First-principles data

GGA-PBEsol run on cubic ordered TlCd0.5Zn0.5F3 in Fm-3m finished: formation enthalpy = -2.01 eV/atom